{"compound": "CaAl2SiS6", "space_group": "P4/ncc", "method": "DFT (r2SCAN)", "calculated density [g/cm^3]": 2.23, "energy relative to competing phases [meV/atom]": 35, "cohesion energy [eV/atom]": 4.51}